With PBEsol, we obtain for LuScTi<sub>4</sub>Co<sub>6</sub> (I4/mmm) (at 7.5 GPa) (remark: without LO-TO splitting) a highest optical phonon frequency at Γ of 314 cm^-1. Calculations on Zr3NbN2 (Amm2) with HSE06 (remark: doubtful: it includes the strain energy of another functional's geometry) yield a formation energy of -1.24 eV atom⁻¹.